Simulation summary

When CoGeMn2 (space group F-43m) (-2% biaxial strain in the (001) plane) is calculated with r²SCAN, the shortest distance from Mn to its first shell of neighbours is 2.577 Å and the longest distance from Mn to its first shell of neighbours is 2.577 Å.